Computed values

r²SCAN gives NiPdSi2 (P21/m) (remark: without LO-TO splitting) an ω$_{max}$(Γ) of 396 1/cm.

r2SCAN+rVV10 predicts that Ba$_2$SiTe$_4$ (#11) has a formation energy per atom of -1.28 eV/atom.